Simulation summary

We ran r2SCAN-D4//ωB97X-D3(BJ) on the gas-phase dissociative ionization e⁻ + WO2H(OiPr) → WO2H + OiPr⁺ (rearranged) + 2 e⁻ (remark: not checked against measurements) and found that its thermochemical threshold energy at 0 K is 10.74 eV. When the gas-phase dissociative ionization e⁻ + Ta(NEtMe)2 → Ta(NEtMe)⁺ (rearranged) + NEtMe + 2 e⁻ is calculated with PBE0-D3(BJ)//ωB97X-D3(BJ) (remark: not checked against measurements; a ground state's spin is unsure), the thermochemical threshold energy at 0 K is 10.12 eV. We ran B2GP-PLYP-D3(BJ)//ωB97X-D3(BJ) on the gas-phase dissociative ionization e⁻ + InMe3(OMe2) → InMe2(OMe2) + CH3⁺ + 2 e⁻ (remark: not checked against measurements) and found that its thermochemical threshold energy at 0 K is 12.54 eV. When the gas-phase ion-pair formation e⁻ + MePO3H2 → CH2P(O)(OH)2⁺ (rearranged) + H⁻ + e⁻ (parent molecule: methylphosphonic acid) is calculated with ωB97M-V//ωB97X-D3(BJ) (remark: not checked against measurements), the thermochemical threshold energy at 0 K is 11.79 eV.